Formula & Space group & System & Theory & Remark & Theoretical largest E$_{g}$ near the Fermi energy [eV] & Theoretical E$_{LUMO}$ − E$_{HOMO}$ [eV] \\
\hline
Cd8Se5Te3 & Pm & neutral Cd vacancy (site 4 of 8), 32-atom cell & HSE06 hybrid DFT & doubtful: the run may have ended in a false, metastable or unconverged electronic or spin state & 1.169 & 0.000 \\
monoclinic Zn$_{2}$Hg$_{3}$MgS$_{6}$ & Cm, monoclinic & - & MS1 & - & 1.042 & 1.042 \\